Computed values

Within GGA-PBEsol, NiAs-type TiS (+1.6% uniaxial strain along [0001], other dimensions held) is found to have a near-Fermi-level density of states (DOS, window half-width ≈ 0.2 eV) of 0.526 states/eV per atom, an energy relative to the unstrained structure of 2.802 meV atom⁻¹ and an axial stress under uniaxial loading (tensile positive) of 5.102 GPa.

Mg2CeLa (space group No. 225) (+1% biaxial strain in the (001) plane) was studied in LDA, where its near-Fermi-level density of states (DOS, window half-width ≈ 0.2 eV) equals 3.491 states/eV per atom, its mean magnitude of the group velocity on the Fermi surface equals 0.924 10⁵ m/s, its DOS spin polarization near EF equals 66.43 % and its maximum site-projected spin moment equals 0.781 Bohr magnetons.

Within GGA-PBEsol, PdCoOS (space group R3m) (+2.4% uniaxial strain along [0001]) (remark: doubtful) is found to have a near-Fermi-level density of states (DOS, window half-width ≈ 0.2 eV) of 0.487 states/eV per atom.

Within rev-vdW-DF2, ordered Sn0.2Ge0.1Si0.7 (space group No. 160) (+3% biaxial strain in the (0001) plane, other dimensions held) is found to have a near-Fermi-level density of states (DOS, window half-width ≈ 0.2 eV) of 0.033 states/eV per atom, an energy relative to the unstrained structure of 20.95 meV atom⁻¹ and an average in-plane stress (σxx + σyy)/2 (tensile > 0) of 4.426 GPa.

Within r²SCAN, GeIn2S2Te2 (space group No. 119) (on the lattice of GeAs2S2Te2) is found to have a near-Fermi-level density of states (DOS, window half-width ≈ 0.2 eV) of 0.258 states/eV per atom.

Within GGA-PBE, Li4Cd2PbSn (space group No. 166) is found to have a near-Fermi-level density of states (DOS, window half-width ≈ 0.2 eV) of 0.330 states/eV per atom.

Ba2Sn3 (space group No. 71) (+1.6% biaxial strain in the (010) plane, other dimensions held) was studied in GGA-PBEsol, where its near-Fermi-level density of states (DOS, window half-width ≈ 0.2 eV) equals 0.580 states/eV per atom, its energy relative to the unstrained structure equals 4.413 meV atom⁻¹ and its average in-plane stress (σxx + σyy)/2 (tensile > 0) equals 1.254 GPa.

CuPd5P2As2 (space group No. 42) (+2.4% biaxial strain in the (010) plane) was studied in GGA-PBEsol, where its near-Fermi-level density of states (DOS, window half-width ≈ 0.2 eV) equals 0.645 states/eV per atom, its energy relative to the unstrained structure equals 6.486 meV atom⁻¹ and its average in-plane stress (σxx + σyy)/2 (tensile > 0) equals 1.527 GPa.

Within rev-vdW-DF2, Li2AgAl (space group No. 216) is found to have a near-Fermi-level density of states (DOS, window half-width ≈ 0.2 eV) of 0.321 states/eV per atom, a mean magnitude of the group velocity on the Fermi surface of 10.08 10⁵ m/s, a VRH shear modulus G of 27.67 GPa, a Young's modulus (Voigt–Reuss–Hill average) of 70.09 GPa, a stiffness matrix element C11 of 65.79 GPa and a stiffness matrix element C12 of 42.22 GPa.

Zr2NS (space group P4/mmm) was studied in GGA-PBE, where its near-Fermi-level density of states (DOS, window half-width ≈ 0.2 eV) equals 0.546 states/eV per atom and its mean magnitude of the group velocity on the Fermi surface equals 7.796 10⁵ m/s.

cubic MoC was studied in GGA-PBEsol, where its near-Fermi-level density of states (DOS, window half-width ≈ 0.2 eV) equals 0.616 states/eV per atom, its mean magnitude of the group velocity on the Fermi surface equals 6.029 10⁵ m/s, its VRH shear modulus G equals 173.2 GPa, its Young's modulus (Voigt–Reuss–Hill average) equals 448.1 GPa, its stiffness matrix element C11 equals 729.0 GPa and its stiffness matrix element C12 equals 178.8 GPa.

Within LDA, NiCu3 (space group Pmmm) (-3.6% biaxial strain in the (001) plane) is found to have a near-Fermi-level density of states (DOS, window half-width ≈ 0.2 eV) of 0.479 states/eV per atom and a mean magnitude of the group velocity on the Fermi surface of 5.291 10⁵ m/s.